Computed values

According to GGA-PBEsol, the band of the Si-O stretch of OH bonded to Si (mixed with the bend of OH bonded to Si; motion of the slab's own bonds; the higher in wavenumber of 2 such; one mode per cell) at the reacting site before the step O-H* + SiMe3(OEt) → O-SiMe2(OEt)* + CH4 on amorphous SiO2 with 4.1 OH/nm² (slab model with a cell area of 1.5 nm²) (remark: not checked against measurements; one small patch, and a learned potential made the glass; rough, from few k-points) has an infrared intensity (per cell, summed over both in-plane directions) of 41 km/mol.